Computed values

TASK on r2SCAN geometries gives the F-43m SiGe host with thallium incorporated at 1.56% of the silicon lattice positions (3.7×10²⁰ cm⁻³) (ordered alloy, periodic array of neutral dopants, at the undoped r2SCAN lattice, no spin-orbit coupling) (remark: the same calculation in HSE06 missed its lab check) an optical effective mass of the holes of 0.305 m_e and a unscreened plasma energy of 1.29 eV.